* wurtzite-derived N3PZn2: r2SCAN+D4 atomic volume 10.3 Å3/atom